revTPSS run on InAlN2 (R3m) finished: theoretical largest eigenvalue gap in the neighborhood of the Fermi level = 0.724 eV, theoretical HOMO-LUMO gap = 0.724 eV [measured: Al0.5In0.5N (alloy, wurtzite, P63mc): optical gap 2.56 eV (film, sputtered on sapphire, degenerate n-type 10^20-10^21 cm-3, Burstein-Moss shifted)]